DFT results

With r2SCAN+rVV10, we obtain for MeSH adsorbed on fluorinated monoclinic HfO2(-111), with 18.3 F per nm² (coverage 0.76 × 10¹⁴ cm⁻², molecular state) (remark: the surface is metastable, as it has a lower form; a bond of the surface opens) a surface deformation energy of 0.46 eV, a distortion energy of the adsorbate, E_dist,ads of 0.01 eV, an interaction energy between the deformed adsorbate and the deformed surface of -1.38 eV, an E_ads,nl (nonlocal dispersion part of the adsorption energy) of -0.29 eV, a change in vibrational zero-point energy (ZPE) due to adsorption of 0.08 eV and a maximum adsorbate vibrational wavenumber (harmonic approximation) of 3184 cm^-1.

With r2SCAN+rVV10, we obtain for Hf(NEtMe)4 adsorbed on Si0.5Ge0.5(100)-(2×1), with one H on each dimer atom (coverage 0.41 × 10¹⁴ cm⁻², molecular state) (remark: one random arrangement of the alloy) a surface deformation energy of 0.01 eV, a distortion energy of the adsorbate, E_dist,ads of 0.05 eV, an interaction energy between the deformed adsorbate and the deformed surface of -0.80 eV and an E_ads,nl (nonlocal dispersion part of the adsorption energy) of -0.62 eV.

Calculations on pyridine adsorbed on β-Si3N4(0001) with 6.0 NH2 and 6.0 NH per nm² (coverage 0.67 × 10¹⁴ cm⁻², molecular state) with r2SCAN+rVV10 yield a surface deformation energy of 0.04 eV, a distortion energy of the adsorbate, E_dist,ads of 0.00 eV, an interaction energy between the deformed adsorbate and the deformed surface of -0.46 eV and an E_ads,nl (nonlocal dispersion part of the adsorption energy) of -0.25 eV.

Calculations on trimethyl(pyrrolidino)silane adsorbed on α-cristobalite SiO2(101) with 2.4 OSiMe3 and 2.4 OH per nm² (coverage 0.61 × 10¹⁴ cm⁻², molecular state) with r2SCAN+rVV10 (remark: distant slab atoms move, so it may depend on the cell's size; one of several forms of this termination) yield a surface deformation energy of 0.07 eV, a distortion energy of the adsorbate, E_dist,ads of 0.04 eV, an interaction energy between the deformed adsorbate and the deformed surface of -0.76 eV and an E_ads,nl (nonlocal dispersion part of the adsorption energy) of -0.62 eV.

With r2SCAN+rVV10, we obtain for dicobalt hexacarbonyl tert-butylacetylene adsorbed on Si(111), with one H on each top Si atom (coverage 0.87 × 10¹⁴ cm⁻², molecular state) a surface deformation energy of 0.01 eV, a distortion energy of the adsorbate, E_dist,ads of 0.00 eV, an interaction energy between the deformed adsorbate and the deformed surface of -0.62 eV and an E_ads,nl (nonlocal dispersion part of the adsorption energy) of -0.56 eV.

With r2SCAN+rVV10, we obtain for CdMe2 adsorbed on hydroxylated α-Al2O3(0001), with 15.3 bridging OH per nm² (coverage 0.73 × 10¹⁴ cm⁻², molecular state) a surface deformation energy of 0.14 eV, a distortion energy of the adsorbate, E_dist,ads of 0.28 eV, an interaction energy between the deformed adsorbate and the deformed surface of -1.21 eV and an E_ads,nl (nonlocal dispersion part of the adsorption energy) of -0.33 eV.

With r2SCAN+rVV10, we obtain for F2 on the Ge(100)-(2×1):Cl surface, one Cl on every dimer atom (coverage 0.78 × 10¹⁴ cm⁻², molecular state) (remark: at best metastable, as a reacted form is lower in r2SCAN+rVV10) a surface deformation energy of 0.00 eV, a distortion energy of the adsorbate, E_dist,ads of 0.01 eV, an interaction energy between the deformed adsorbate and the deformed surface of -0.15 eV, an E_ads,nl (nonlocal dispersion part of the adsorption energy) of -0.07 eV, a change in vibrational zero-point energy (ZPE) due to adsorption of 0.01 eV and a maximum adsorbate vibrational wavenumber (harmonic approximation) of 901 cm^-1.

With r2SCAN+rVV10, we obtain for RuO4 on amorphous Si2N2O with 1.7 NH2/nm², 3.4 OH/nm² and 3.4 NH/nm² (coverage 0.85 × 10¹⁴ cm⁻², molecular state) (remark: the gap nearly closes, so it's sensitive to the cell and method; one small patch, and a learned potential made the glass; the surface is metastable, as it has a lower form; at best metastable, as a reacted form is lower in r2SCAN+rVV10) a surface deformation energy of 0.01 eV, a distortion energy of the adsorbate, E_dist,ads of 0.01 eV, an interaction energy between the deformed adsorbate and the deformed surface of -0.59 eV, an E_ads,nl (nonlocal dispersion part of the adsorption energy) of -0.29 eV, a change in vibrational zero-point energy (ZPE) due to adsorption of 0.01 eV and a maximum adsorbate vibrational wavenumber (harmonic approximation) of 979 cm^-1.

Calculations on Ru(EtCp)2 adsorbed on hydroxylated anatase TiO2(001), with 4.7 terminal OH per nm² (coverage 0.78 × 10¹⁴ cm⁻², molecular state) with r2SCAN+rVV10 (remark: the real surface's reconstruction is left out) yield a surface deformation energy of 0.05 eV, a distortion energy of the adsorbate, E_dist,ads of 0.06 eV, an interaction energy between the deformed adsorbate and the deformed surface of -1.14 eV and an E_ads,nl (nonlocal dispersion part of the adsorption energy) of -0.64 eV.

With r2SCAN+rVV10, we obtain for AlMe2Cl adsorbed on hydroxylated bixbyite In2O3(111), with 3.4 bridging OH per nm² (coverage 0.56 per nm², intact) (remark: at best metastable, as a reacted form is lower in r2SCAN+rVV10) a surface deformation energy of 0.51 eV, a distortion energy of the adsorbate, E_dist,ads of 0.94 eV, an interaction energy between the deformed adsorbate and the deformed surface of -4.17 eV and an E_ads,nl (nonlocal dispersion part of the adsorption energy) of -0.43 eV.

With r2SCAN+rVV10, we obtain for PH3/graphene (freestanding) (coverage 0.77 × 10¹⁴ cm⁻², molecular state) a surface deformation energy of 0.00 eV, a distortion energy of the adsorbate, E_dist,ads of 0.00 eV, an interaction energy between the deformed adsorbate and the deformed surface of -0.19 eV, an E_ads,nl (nonlocal dispersion part of the adsorption energy) of -0.11 eV, a change in vibrational zero-point energy (ZPE) due to adsorption of 0.03 eV and a maximum adsorbate vibrational wavenumber (harmonic approximation) of 2396 cm^-1.

With r2SCAN+rVV10, we obtain for GaEt3 adsorbed on bare Pt(111) (coverage 0.94 × 10¹⁴ cm⁻², molecular state) (remark: at best metastable, as a reacted form is lower in r2SCAN+rVV10) a surface deformation energy of 0.02 eV, a distortion energy of the adsorbate, E_dist,ads of 0.26 eV, an interaction energy between the deformed adsorbate and the deformed surface of -1.79 eV and an E_ads,nl (nonlocal dispersion part of the adsorption energy) of -0.86 eV.

Calculations on P(NMe2)3 adsorbed on bare Cu(111) (coverage 1.14 × 10¹⁴ cm⁻², molecular state) with r2SCAN+rVV10 yield a surface deformation energy of 0.19 eV, a distortion energy of the adsorbate, E_dist,ads of 0.29 eV, an interaction energy between the deformed adsorbate and the deformed surface of -2.18 eV and an E_ads,nl (nonlocal dispersion part of the adsorption energy) of -0.80 eV.

With r2SCAN+rVV10, we obtain for atomic F adsorbed on fluorinated hexagonal La2O3(0001), with 15.0 F per nm² (0.83/nm² coverage) (remark: one of several forms of this termination; the surface is metastable, as it has a lower form; a bond of the surface opens) a surface deformation energy of 2.45 eV, an interaction energy between the deformed adsorbate and the deformed surface of -5.55 eV, an E_ads,nl (nonlocal dispersion part of the adsorption energy) of -0.04 eV, a change in vibrational zero-point energy (ZPE) due to adsorption of 0.05 eV and a maximum adsorbate vibrational wavenumber (harmonic approximation) of 297 cm^-1.

With r2SCAN+rVV10, we obtain for Zr(NMe2)4 adsorbed on TiN(111), with a full layer of O in the places of the next N (coverage 0.68 × 10¹⁴ cm⁻², molecular state) (remark: partly dissociated, with a bond stretched by over 18%; an idealized termination; at best metastable, as a reacted form is lower in r2SCAN+rVV10; a bond of the surface opens) a surface deformation energy of 3.19 eV, a distortion energy of the adsorbate, E_dist,ads of 3.26 eV, an interaction energy between the deformed adsorbate and the deformed surface of -8.91 eV and an E_ads,nl (nonlocal dispersion part of the adsorption energy) of -0.91 eV.

Calculations on ZnEt2 adsorbed on bare β-Mo2N(001) (coverage 0.69 × 10¹⁴ cm⁻², molecular state) with r2SCAN+rVV10 (remark: the surface is metastable, as it has a lower form; at best metastable, as a reacted form is lower in r2SCAN+rVV10) yield a surface deformation energy of 0.27 eV, a distortion energy of the adsorbate, E_dist,ads of 0.81 eV, an interaction energy between the deformed adsorbate and the deformed surface of -3.43 eV and an E_ads,nl (nonlocal dispersion part of the adsorption energy) of -0.63 eV.